Computed values

[r2SCAN+rVV10] amorphous HfO2 with 6.7 OH per nm², surface O atom (bonded to 3 Hf; 3.8 Å below the adsorbate-free surface's top heavy atom) beside intact adsorbed MoOCl4, coverage 0.84 per nm² (remark: one small patch, and a learned potential made the glass; at best metastable, as a reacted form is lower; a bond of the surface opens): length of the shortest oxygen–hafnium bond = 1.97 Å, d_max(O–Hf) = 2.23 Å